{"formula": "w-indium nitride", "case": "manganese-on-indium substitution, 12.5% Mn doping", "xc": "HSE06", "net spin moment of the cell [μB]": 4}
{"formula": "Sc4Sb2PS", "sg": "#65", "xc": "PBEsol", "bulk modulus [GPa]": 83}
{"formula": "SrLaIr", "sg": "P21/m", "case": "Au substituting for Ir, 1 in 8", "xc": "HSE06", "density of states within about 0.4 eV of the Fermi level [states/eV per atom]": 0.492}
{"formula": "calcium peroxide", "case": "(001) slab, thickness ~14 Å, Mg replacing the outermost Ca atoms", "xc": "HSE06", "calculated smallest direct gap [eV]": 4.317}